DFT results

| crystal | space group | theory | bulk modulus K [GPa] |
|---|---|---|---|
| BeCdGe2Bi4 | I-4 | SevenNet-0 (machine-learned potential) | 36 |
| SnTaSbO6 | C2 | GGA-PBEsol | 110 |